Q: What does PW91 give for double perovskite ScBa2TaO6 (100% unlike-species pairs, P4/mmm ordering)?
A: The energy relative to the Pmm2 ordering is -57.41 meV atom⁻¹.